Simulation summary

- ordered Si0.5Ge0.5 (R-3m, #166), (10-10) surface plane, 6.9 Å slab, dangling bonds saturated with H: r2SCAN ionisation energy 5.03 eV
- CrCuS2 (R3m, #160), (11-20) surface plane, t_film = 6.9 Å: r2SCAN ionisation energy 5.03 eV